## Mg-Zr co-doped wurtzite GaN with 4.17% Mg and 4.17% Zr on the cation sites, zero stress, one Ga44Mg2Zr2N48 special quasirandom structure (SQS), single-domain
GGA-PBEsol results
remark: not checked against measurements
piezoelectric constant e33: 0.93 C/m²
piezoelectric constant e31: -0.45 C/m²
piezoelectric constant e15: -0.30 C/m²
piezoelectric constant e31,f of a clamped film: -0.72 C/m²

## one zirconium atom incorporated on the silicon sublattice in the outermost plane of the silicon-terminated (111) face of NiSi2
r²SCAN+rVV10 on rescaled rev-vdW-DF2 geometries results
remark: the same calculation in rev-vdW-DF2 missed its lab check on pure metals
substitution energy (Zr taken from solid Zr, Si returned to solid Si): 0.10 eV
segregation energy (from the like site 4.6 Å deep, negative if this site is favored): -0.33 eV

## the aqueous cleavage of the Si-F bond of Si(OH)3-F by acid hydrolysis with H3O⁺, 3 further explicit waters, etchant at 1 mol/L, associative path
PBE0-D3(BJ)/SMD//B3LYP-D4 results
remark: this method missed its lab check; the change with temperature is unreliable; probably too high, as the hydronium must stay beside the bond
log10 of the Eyring rate per bond in s⁻¹ (80 °C, 1 mol/L of etchant): -3.1
log10 of the Eyring rate per bond in s⁻¹ (160 °C, 1 mol/L of etchant): -1.9

## amorphous InGaZnO4 of low density (5.24 g/cm³), O atom (bonded to 1 In and 2 Zn; 3.47 Å from the defect) at interstitial H (charge +1; as a hydroxyl; nearest metals Zn at 2.4 Å, In at 2.5 Å, In at 2.7 Å, In at 2.7 Å and Zn at 3.6 Å)
r²SCAN results
remark: not checked against measurements; a learned potential made the glass; without the cell's charged background, about 0.2 eV higher per unit of positive charge; with the core hole its sign may differ
initial-state O 1s binding-energy shift (relative to its element's mean in the defect-free film): -0.65 eV
initial-state O 1s binding-energy shift (relative to the same atom without the defect): 0.06 eV